Simulation summary

Compound	Space group	Case	Theory	Remark	Formation energy E_f [eV]
HfTi₃O₈	Immm, orthorhombic	neutral missing O atom (site 2 of 3), 36-atom supercell, referenced to the pure elements	r2SCAN	doubtful	5.29
Y6Sb5Se	C2/m	neutral N interstitial, 36-atom cell, from the pure elements	r2SCAN	-	0.26
Li₂TaNbO₆	Pmm2, orthorhombic	neutral missing O atom (next to 2 Li and 2 Nb), 40-atom supercell, referenced to the pure elements	r2SCAN	-	5.99
RbAgPtF₆	P312, trigonal	neutral Ag self-interstitial, 27-atom supercell, referenced to the pure elements	LDA	doubtful: it relaxed to a cell whose proportions differ from the given one's by over 8%	1.48